Computed values

According to GGA-PBE, orthorhombic Ta3ZrC4 (Pmm2) has an electronic density of states near the Fermi level (within about 0.2 eV) of 0.792 states/eV per atom.
According to vdW-DF-C09, tetragonal Pt5Pd3 (I4/mmm) (on the lattice of Ni5Pd3) has an electronic density of states near the Fermi level (within about 0.2 eV) of 1.404 states/eV per atom.
According to GGA-PBEsol, tetragonal NbTi2C2N (I4mm) (on the lattice of Ti2VC2N) has an electronic density of states near the Fermi level (within about 0.2 eV) of 0.316 states/eV per atom.
At the PBEsol+D3(BJ) level, tetragonal BiSb (P4/mmm) (started as P4/mmm) shows an electronic density of states near the Fermi level (within about 0.2 eV) of 0.575 states/eV per atom.
According to GGA-PBEsol, tetragonal ZnMn3 (I4/mmm) has an electronic density of states near the Fermi level (within about 0.2 eV) of 0.916 states/eV per atom, an average band velocity magnitude at EF of 2.973 10⁵ m/s, a spin polarisation of the electronic states near the Fermi level of -33.19 % and a largest single-site spin moment (m_max) of 2.261 μB.
According to SCAN, orthorhombic Cu3Se2 (Cmm2) (-3.6% biaxial strain in the (001) plane) has an electronic density of states near the Fermi level (within about 0.2 eV) of 0.753 states/eV per atom.
According to r2SCAN+rVV10, η-Hf3N2 (R-3m) (+2% biaxial strain in the (0001) plane, other dimensions held) has an electronic density of states near the Fermi level (within about 0.2 eV) of 0.251 states/eV per atom.
At the GGA-PBEsol level, tetragonal Ga5CoLu (P4/mmm) shows an electronic density of states near the Fermi level (within about 0.2 eV) of 0.301 states/eV per atom.
At the GGA-PBEsol level, tetragonal SnRuCa2O6 (I4/m) (on the lattice of Sr2RuSnO6) shows an electronic density of states near the Fermi level (within about 0.2 eV) of 0.468 states/eV per atom, a spin polarisation of the electronic states near the Fermi level of -99.87 % and a largest single-site spin moment (m_max) of 1.415 μB.
At the GGA-PBE level, Heusler Ni2MnGe (Fm-3m) shows an electronic density of states near the Fermi level (within about 0.2 eV) of 0.672 states/eV per atom, an average band velocity magnitude at EF of 4.053 10⁵ m/s, a spin polarisation of the electronic states near the Fermi level of -23.87 % and a largest single-site spin moment (m_max) of 3.356 μB.
According to r2SCAN meta-GGA, cubic CuAl2 (Fm-3m) (at 20 GPa) has an electronic density of states near the Fermi level (within about 0.2 eV) of 0.248 states/eV per atom and an average band velocity magnitude at EF of 12.11 10⁵ m/s.
According to DFT-LDA, α-MoB2 (P6/mmm) (+2.25% shear strain between [0001] and [11-20]) has an electronic density of states near the Fermi level (within about 0.2 eV) of 0.464 states/eV per atom, an average band velocity magnitude at EF of 6.740 10⁵ m/s, an E_strain of 2.174 meV atom⁻¹ and a shear stress of 3.719 GPa.
According to r2SCAN+rVV10, trigonal MoHfSeTe3 (P3m1) (+1% biaxial strain in the (0001) plane) has an electronic density of states near the Fermi level (within about 0.2 eV) of 0.191 states/eV per atom.
According to PW91, trigonal PtMo (P-3m1) (on the lattice of MoRu) has an electronic density of states near the Fermi level (within about 0.2 eV) of 1.101 states/eV per atom.
In the lab, Pt (Fm-3m) at ambient pressure shows a melting point of 2045 K (freezing point, IPTS-68 scale). At the r2SCAN meta-GGA level, face-centered cubic Pt (at 8 GPa) shows an electronic density of states near the Fermi level (within about 0.2 eV) of 1.688 states/eV per atom, an average band velocity magnitude at EF of 4.439 10⁵ m/s and a Tm of 1909 K.
According to GGA-PBE, trigonal TaSiC2 (P3m1) has an electronic density of states near the Fermi level (within about 0.2 eV) of 0.282 states/eV per atom.
At the GGA-PBE level, Hf2CoCuSn2 (P3m1) (remark: doubtful) shows an electronic density of states near the Fermi level (within about 0.2 eV) of 0.149 states/eV per atom.
According to GGA-PBEsol, Mn2Ni4TlGa (R-3m) has an electronic density of states near the Fermi level (within about 0.2 eV) of 0.636 states/eV per atom, a spin polarisation of the electronic states near the Fermi level of -22.85 % and a largest single-site spin moment (m_max) of 3.383 μB.
At the DFT-LDA level, hexagonal InBN2 (P-6m2) shows an electronic density of states near the Fermi level (within about 0.2 eV) of 0.105 states/eV per atom.
According to GGA-PBEsol, a 2D form of WTaS4 has an electronic density of states near the Fermi level (within about 0.2 eV) of 0.414 states/eV per atom.
At the RPBE level, rhombohedral Al2Li3 (R-3m) (+3% biaxial strain in the (0001) plane) shows an electronic density of states near the Fermi level (within about 0.2 eV) of 0.212 states/eV per atom, an E_strain of 10.09 meV atom⁻¹ and a half-trace of the in-plane stress tensor (compression negative) of 3.184 GPa.
According to WC, orthorhombic NiCoGeSi (Pmmm) (at 12 GPa) has an electronic density of states near the Fermi level (within about 0.2 eV) of 0.537 states/eV per atom and an average band velocity magnitude at EF of 4.800 10⁵ m/s.
According to GGA-PBE, hexagonal ZrLu2Ba (P-6m2) has an electronic density of states near the Fermi level (within about 0.2 eV) of 1.174 states/eV per atom and an average band velocity magnitude at EF of 2.588 10⁵ m/s.
At the GGA-PBE level, Co2PtAl (Pmmm) (+1.6% biaxial strain in the (100) plane) shows an electronic density of states near the Fermi level (within about 0.2 eV) of 1.218 states/eV per atom, an average band velocity magnitude at EF of 2.255 10⁵ m/s, a spin polarisation of the electronic states near the Fermi level of -67.52 % and a largest single-site spin moment (m_max) of 1.242 μB.